Computed values

We ran DD-PBE0 on HSE06 geometries on In on Hf's site in HfO2 [Pca21] (charge +1, spin 1, about C1 symmetry, nucleus: Hf with 7 O at 2.04 to 2.21 Å, 2.18 Å from the atom with the most spin) (remark: a lower, rearranged state exists; the electron may be partly the host's own; the isotropic part lacks core polarization) and found that its isotropic ¹⁷⁷Hf hyperfine coupling a is -9.52 MHz and its axial ¹⁷⁷Hf hyperfine coupling b (A∥ = a + 2b) is -0.33 MHz.
We ran DFT-HSE06 on a nearest-neighbor Al$_{\mathrm{Hf}}$–F$_{\mathrm{O}}$ pair in ordered Hf$_{0.5}$Zr$_{0.5}$O$_{2}$ [Pc, #7] (polar orthorhombic phase, Hf and Zr in alternate (001) planes, charge -1, spin 1/2, on the O site with 2 Hf and 1 Zr at a mean 2.11 Å, about C1 symmetry, nucleus: Hf with 7 O at 2.06 to 2.33 Å, 3.26 Å from the atom with the most spin) (remark: hardly checked against measurements for such a metal; the isotropic part lacks core polarization) and found that its isotropic ¹⁷⁷Hf hyperfine coupling a is -9.84 MHz and its axial ¹⁷⁷Hf hyperfine coupling b (A∥ = a + 2b) is 2.07 MHz.
When a nearest-neighbor B$_{\mathrm{Si}}$–N$_{\mathrm{O}}$ pair in hafnon (HfSiO$_{4}$) (charge +3, spin 1/2, about C1 symmetry, nucleus: Hf with 8 O at 2.00 to 2.43 Å, 3.32 Å from the atom with the most spin) is calculated with DD-PBE0 on HSE06 geometries (remark: the isotropic part lacks core polarization), the isotropic ¹⁷⁷Hf hyperfine coupling a is 19.5 MHz and the axial ¹⁷⁷Hf hyperfine coupling b (A∥ = a + 2b) is 2.69 MHz.